compound  method  remark  energy required to break the bond at T = 0 K [eV]
gas-phase dissociation SeMe2 → SeMe + CH3  PBE0-D3(BJ)//ωB97X-D3(BJ)  not checked against measurements  2.60
the gas-phase dissociation TiCl3(OAc) → TiCl2(OAc) + Cl  PBE0-D3(BJ)//ωB97X-D3(BJ)  not checked against measurements  3.22
dissociation of gaseous LuS into Lu and S atoms  B2GP-PLYP-D3(BJ)//ωB97X-D3(BJ)  not checked against measurements; includes a large, rough spin-orbit shift; an atom's spin-orbit lowering may be too small  5.25
gas-phase GeCl4 fragmenting into GeCl3 and atomic chlorine  CCSD(T)//ωB97X-D3(BJ)  not checked against measurements  3.83
gas-phase AlFCl2 fragmenting into AlFCl and atomic chlorine  B2GP-PLYP-D3(BJ)//ωB97X-D3(BJ)  not checked against measurements  4.90
gas-phase dissociation PdCp(allyl) → Pd(allyl) + Cp  PBE0-D3(BJ)//ωB97X-D3(BJ)  not checked against measurements  3.11
gas-phase dissociation MgCl(OtBu) → MgCl + OtBu  r2SCAN-D4//ωB97X-D3(BJ)  not checked against measurements  3.87
gas-phase dissociation ZnHMe → ZnH + CH3  PBE0-D3(BJ)//ωB97X-D3(BJ)  not checked against measurements  3.02
reaction W(OH)4(g) → W(OH)3(g) + OH(g)  PBE0-D3(BJ)//ωB97X-D3(BJ)  not checked against measurements; a ground state's spin is unsure  4.22
gas-phase dissociation As(tBu)Cl2 → As(tBu)Cl + Cl  ωB97M-V//ωB97X-D3(BJ)  not checked against measurements  3.36
Rh + C2H4 dissociation channel of the isolated Rh(C2H4) molecule  B2GP-PLYP-D3(BJ)//ωB97X-D3(BJ)  not checked against measurements; a ground state's spin is unsure; an atom's spin-orbit lowering may be too small  1.87
gas-phase dissociation HfCp → Hf + Cp  r2SCAN-D4//ωB97X-D3(BJ)  not checked against measurements; an atom's spin-orbit lowering may be too small  4.25
gas-phase PHCl2 fragmenting into PHCl and atomic chlorine  r2SCAN-D4//ωB97X-D3(BJ)  not checked against measurements  3.28
the gas-phase dissociation InMe2(SH) → InMe(SH) + CH3  r2SCAN-D4//ωB97X-D3(BJ)  not checked against measurements  2.39
the gas-phase dissociation Mo(CO)2(PMe3) → Mo(CO)2 + PMe3  ωB97M-V//ωB97X-D3(BJ)  not checked against measurements; a ground state's spin is unsure  2.29
the gas-phase dissociation Mo(iPrCp)H → Mo(iPrCp) + H  r2SCAN-D4//ωB97X-D3(BJ)  not checked against measurements; a ground state's spin is unsure  3.03